Calculated properties

r2SCAN+rVV10 run on clean TiN (100) facet, reaction Ru(cymene)(chd) → Ru(cymene)* + chd* (Ru(cymene)(chd) = (1,3-cyclohexadiene)(p-cymene)ruthenium) at a full inhibitor layer of acetylacetone (enol) (bound by Hacac → C5H7O2* + ½ H2; 3.4 per nm²), surface cell area 1.78 nm² (remark: not checked against measurements; a surface atom is drawn up, over an unknown barrier; from a constrained structure, not a true saddle) finished: apparent barrier (transition state vs. separated reactants) = 6.33 eV
ωB97M-V//r2SCAN+rVV10 run on H-terminated Ge(100)-(2×1), one H per surface dimer atom, reaction Ge-H* + B2H6 → Ge-B2H5* + H2, surface cell area 1.28 nm² (remark: not checked against measurements; other bonds change too) finished: final-state energy with products adsorbed, relative to reactants at infinite separation = -0.11 eV, overall energy change of reaction from isolated reactants to isolated products = -0.04 eV, product desorption energy = 0.07 eV
transition-state theory on optB88-vdW//r2SCAN+rVV10 run on bare Ru(0001), reaction RuCp2 → C10H9Ru* + H* (by C-H scission; RuCp2 = bis(cyclopentadienyl)ruthenium) at a full inhibitor layer of ethanol (bound by EtOH → C2H5O* + ½ H2; 5.7 per nm²), 1.57 nm² cell, gas at 10 Pa (remark: not checked against measurements; an unconfirmed saddle; the inhibitors move aside, over an unknown barrier; with estimated vibrations) finished: Arrhenius activation energy of the reaction from the adsorbed state at 250 °C = 1.26 eV, log10 of the first-order rate constant for reaction of the adsorbed species, in s⁻¹, at 250 °C = -0.1
transition-state theory on rev-vdW-DF2//r2SCAN+rVV10 run on amorphous SiO2 with 4.1 OH/nm², reaction O-H* + MoO2Cl2 → O-MoO2Cl* + HCl at a full inhibitor layer of (dimethylamino)dimethyl(octyl)silane (bound by SiMe2(nOct)(NMe2) + H* → SiC10H23* + C2H7N; 2.8 per nm²), less one molecule per cell,, 10 Pa gas pressure, 1.45 nm² cell (remark: not checked against measurements; one patch of a glass that a learned potential made; the reference layer relaxed to a lower form; the slab has a lower form; with estimated vibrations) finished: Arrhenius activation energy of the reaction from the adsorbed state at 400 °C = 0.92 eV, log10 of the first-order rate constant for reaction of the adsorbed species, in s⁻¹, at 400 °C = 6.4, common logarithm of the rate coefficient for the reverse process (per second) at 400 °C = 12.3, log10 of the reactive uptake coefficient at 400 °C = -8.3